[DFT-r2SCAN] NiCo (space group Pmma, #51): per-atom electron population of the occupied Co(3d) states = 7.7, Co 3d-band center vs. EF (occupied states) = -3.15 eV, per-atom electron population of the occupied Ni(3d) states = 8.8, Ni 3d-band center vs. EF (occupied states) = -2.54 eV
[DFT-r2SCAN] KRbTeO₃ (space group P321, #150): electron mass m* in the basal (ab) plane = 1.1 mₑ, electron mass parallel to the c-axis = 2.5 mₑ